DFT results

Al₂GaN₂P (P3m1); OFR2 (remark: doubtful: it includes the strain energy of another functional's geometry); ΔH_f: -0.78 eV per atom